Task: estimate the rev-vdW-DF2//r2SCAN+rVV10 result for the reaction GeH3SiH3(g) → GeH3* + SiH3* (dissociative adsorption) at neighbouring atoms of two dimers in one row (bare Si and bare Si) on hydrogen-passivated (2×1) reconstruction of the silicon (001) surface, outside the reaction site (2.36 nm² cell) (remark: r2SCAN+rVV10 missed its lab check on barriers).
Answer: Ea from the adsorbed state 0.27 eV, transition state energy with respect to the isolated reactants -0.36 eV and energetic span δE, max(Ej − Ei) with state j after state i 0.27 eV

Q: What does r2SCAN+rVV10 give for the reaction H* + Br* → HBr(g) (recombinative desorption) at neighbouring atoms of two dimers in one row (Ge-H and Sn-Br) on hydrogen-passivated (2×1) reconstruction of the germanium (001) surface, outside the reaction site (2.56 nm² cell) (remark: this method missed its lab check on barriers; no saddle was found)?
A: The activation energy is 2.36 eV and the overall activation energy, largest rise from any state to a later one, with desorption included is 2.36 eV.

Task: estimate the HSE06-D3(BJ)//r2SCAN+rVV10 with a CCSD(T) cluster correction result for the etch step (*O)SiF3 + HF(g) + H2O(g) → *OH + H2O(g) + SiF4(g) (HF breaking the last Si-O back bond, with H2O as the proton's relay) on α-cristobalite SiO2(101) surface with 4.9 single silanols/nm² (1.63 nm² cell) (remark: r2SCAN+rVV10 missed its lab check on barriers; a barrierless path may exist; a higher saddle may lie on the way; the saddle covers only a later part of the step; the saddle covers only part of the step).
Answer: Ea (from the adsorbed state) 0.66 eV, barrier height relative to the separated reactants -0.53 eV, E(TS) − E(adsorbed products) 0.45 eV and overall activation energy (maximum energy rise from any state to any later state, desorption included) 1.26 eV

Q: What does rev-vdW-DF2//r2SCAN+rVV10 give for the etch step (*Ge)Ge(OH)3 + H2O(g) → *GeH + Ge(OH)4(g) (H2O breaking the last Ge-Ge back bond; once the site has reacted with 2 H2O) on Ge(100)-2×1 with the dangling bond of every dimer atom saturated by one H (1.28 nm² cell) (remark: r2SCAN+rVV10 missed its lab check on barriers)?
A: The Ea (from the adsorbed state) is 1.56 eV and the barrier height relative to the separated reactants is 1.12 eV.

Task: estimate the HSE06-D3(BJ)//r2SCAN+rVV10 result for the reaction OH* + EtOH → OEt* + H2O (surface group's replacement) on hydroxylated rutile SnO2(110), with 4.7 terminal OH and 4.7 bridging OH per nm² (1.29 nm² cell) (remark: not checked against measurements; a lower path may exist; sensitive to the slab's thickness).
Answer: Ea from the adsorbed state 0.96 eV, transition state energy with respect to the isolated reactants 0.21 eV and reverse activation barrier measured from the adsorbed final state 0.77 eV

Task: estimate the r2SCAN+rVV10 result for the ligand transfer O* + TiF4 → O-TiF3* + F*, which hands F to a top Al atom (originally bonded to 3 O) on a-Al2O3 surface, no adsorbates (1.11 nm² cell) (remark: not checked against measurements; a higher saddle may lie on the way; one patch of a glass that a learned potential made).
Answer: Ea from the adsorbed state 0.54 eV and TS energy relative to separated reactants -2.24 eV

Task: estimate the HSE06-D3(BJ)//r2SCAN+rVV10 with a ωB97M-V cluster correction result for the reaction N-Zr(C5H5)(NH2)2* + NH3 → N-Zr(NH2)3* + CpH (co-reactant's ligand exchange; following N-H* + ZrCp(NMe2)3 → N-Zr(C5H5)(NMe2)2* + HNMe2 and then N-Zr(C5H5)(NMe2)2* + NH3 → N-Zr(C5H5)(NH2)(NMe2)* + HNMe2 and then N-Zr(C5H5)(NH2)(NMe2)* + NH3 → N-Zr(C5H5)(NH2)2* + HNMe2; the grafted Zr is bonded to one NH of the surface) on β-Si3N4(0001) with 6.0 NH2 and 6.0 NH per nm² (1.50 nm² cell) (remark: r2SCAN+rVV10 missed its lab check on barriers; a higher saddle may lie on the way).
Answer: activation energy Ea measured from the adsorbed state 2.26 eV, ETS relative to the separated reactants 1.52 eV and E(TS) − E(adsorbed products) 0.65 eV

Q: What does RPBE//r2SCAN+rVV10 give for the reaction PHC(CH3)3* → PH* + H* + CH2C(CH3)2(g) (β-hydride elimination; the group's β H atom goes to a surface As atom that is three or more bonds from its site) at two bonded surface atoms (Ga-PHC(CH3)3 and As-H) on otherwise uncovered (110) surface of GaAs (1.35 nm² cell) (remark: not checked against measurements; a higher saddle may lie on the way)?
A: The forward barrier, highest climb from a minimum to a saddle point is 2.56 eV and the reverse barrier height with respect to an intermediate is 1.28 eV.